DFT results

According to PBEsol, LiAgS2 in Pnnm (remark: doubtful) has a hole mass (harmonic mean over directions) of 1.857 m_e.
According to PBEsol, ZrO2 in P42/nmc has a shear modulus (Hill average) of 76.88 GPa, a Young's modulus (Hill average) of 203.3 GPa, an elastic constant C11 of 372.6 GPa, an elastic constant C12 of 223.3 GPa and an elastic constant C13 of 65.40 GPa. As measured, it has a Young's modulus of 210 GPa (tetragonal, ceramic, approximate value, Y2O3-stabilised). As measured, ZrO2 (monoclinic, P21/c) has a shear modulus of 97 GPa (polycrystal, extrapolated to zero porosity).
According to BLYP, B2AsSb in R3m (on the lattice of B2PSb) has a mean electron effective mass of 0.30 electron masses.
According to r2SCAN, L12 Fe3Pt in Pm-3m (+2% equibiaxial strain in (001), other strain components zero) has a net magnetic moment of 2.37 μB per atom. In experiments on unstrained Fe3Pt (Cu3Au (L1_2) type, ordered, Pm-3m), the saturation moment per atom is 2.2 μB (extrapolated to 0 K, magnetization).
According to PBEsol, LaScO3 in P3m1 (remark: without LO-TO splitting) has a highest zone-center phonon frequency of 576 cm⁻¹.
At the MACE-MPA-0 (machine-learned potential) level, KYCrO3 in Imm2 (remark: not the ground state) shows a volume of 14.5 Å³ per atom.
At the PBE level, Co2RuAl in Fm-3m shows a density of states within about 0.2 eV of the Fermi level of 0.645 states/eV per atom, a mean Fermi velocity of 3.558 10⁵ m/s, a spin polarisation near the Fermi level of -15.37 % and a largest spin moment on one atom of 1.521 μB.
According to HSE06@PBE, Tl2SnSe3 in P-1 (on the lattice of K2SnSe3) has a computed band gap of 1.58 eV. In experiments on unstrained Tl2SnSe3 (Pnma), the band gap is 1.3 eV.
At the PBEsol level, a sheet of Sn2PtSSe5 (in-plane ε_xx = ε_yy = +3%) shows a mean distance to the nearest neighbour of 2.580 Å, a height between the outermost atoms of 3.144 Å, a shortest distance from Pt to its first shell of neighbours of 2.446 Å and a longest distance from Pt to its first shell of neighbours of 2.520 Å.
At the PET-OMat-S (machine-learned potential) level, ZrIrCo5Ge6 in Cmm2 shows a volume of 13.8 Å³ per atom.
According to PBE+D3(BJ), ordered ReS0.75SeTe0.25 in Cm has a computed band gap of 0.00 eV.
At the PW91 level, Ga2AlAs3 in Cm (remark: doubtful: it includes the strain energy of another functional's geometry) shows a formation energy of -0.43 eV per atom.
At the CHGNet 0.3.0 (machine-learned potential) level, Ca2Mn2N in P4/mmm ((001) biaxial strain, ε = +0.5%) shows a volume of 19.5 Å³ per atom.
At the MACE-MPA-0 (machine-learned potential) level, BaNiO3-type BaZrSe3 shows a volume of 29.5 Å³ per atom.
At the SevenNet-0 (machine-learned potential) level, ordered Sn0.25Si0.75 in P-4m2 ((110) biaxial strain, ε = +1%) shows a volume of 23.5 Å³ per atom.
According to PBEsol, ordered Zr0.5Ti0.5NbN2 in R3m has a density of states within about 0.2 eV of the Fermi level of 0.391 states/eV per atom.
At the PBEsol level, VNbCP in P-6m2 ((10-10) biaxial strain, ε = -0.8%) shows a volume of 12.0 Å³ per atom.
According to r2SCAN, RuCuNi in P3m1 has a density of states within about 0.2 eV of the Fermi level of 1.127 states/eV per atom and a mean Fermi velocity of 3.150 10⁵ m/s.
At the LDA level, CdSeO3 in Pnma shows a computed band gap of 3.12 eV.
According to WC, Ba4InNbO8 in C2/m (P = 6 GPa) has a computed band gap of 2.38 eV.
At the Stillinger-Weber (force field) level, Zn6S4SeTe in P3m1 shows a shear modulus (Hill average) of 35.28 GPa, a Young's modulus (Hill average) of 94.66 GPa, an elastic constant C11 of 167.0 GPa, an elastic constant C12 of 84.81 GPa, an elastic constant C13 of 67.20 GPa and an elastic constant C33 of 134.0 GPa.
At the PET-MAD-S 1.6 (machine-learned potential) level, ordered Hf0.5Zr0.5N in P4/mmm ((001) biaxial strain, ε = -3%) shows a lowest optical phonon at the zone centre (negative if imaginary) of 118.9 cm⁻¹.
At the PBE level, RuNbN2 in P3m1 shows a lattice constant a of 3.281 Å, a lattice constant c of 5.407 Å, a density of 7.314 g/cm³, a mean distance to the nearest neighbour of 1.988 Å, a shortest distance from N to its first shell of neighbours of 1.914 Å and a longest distance from N to its first shell of neighbours of 2.168 Å.
According to LDA, RuNiGaAl in P4mm ((001) biaxial strain, ε = -3%) has a density of states within about 0.2 eV of the Fermi level of 0.365 states/eV per atom, a mean Fermi velocity of 5.304 10⁵ m/s, an energy relative to the unstrained cell of 24.16 meV/atom and a mean in-plane stress, positive in tension of -10.18 GPa.